Within r²SCAN, the (001) face of AuCSr2 [Cmcm] (12.5 Å thin film) is found to have a density of states within about 0.2 eV of the Fermi energy of 0.804 states/eV per atom.
A (110)-oriented film of AlIr (about 11 Å thick, with zirconium in place of the outermost aluminum) was studied in GGA-PBEsol, where its density of states within about 0.2 eV of the Fermi energy equals 0.485 states/eV per atom.
Within GGA-PBE, rutile O2V [P42/mnm] is found to have a density of states within about 0.2 eV of the Fermi energy of 0.461 states/eV per atom, a spin polarization ratio near the Fermi energy of 97.64 % and a maximum spin magnetic moment on a single atom of 1.179 Bohr magnetons.
Within GGA-PBE, Ti2C [R-3m] is found to have a density of states within about 0.2 eV of the Fermi energy of 0.639 states/eV per atom and a ⟨v_F⟩ of 2.871 10⁵ m/s.